## In-Sc-Cu compound InScCu₂ [Immm]
PBEsol results
density of states within about 0.4 eV of the Fermi level: 0.373 states/eV per atom
highest zone-centre vibration of the computed cell: 239.1 cm⁻¹

## HRhS2 [Pmn21], +2% biaxial strain in the (010) plane
rVV10 results
remark: without LO-TO splitting
highest zone-center phonon frequency: 2498 cm⁻¹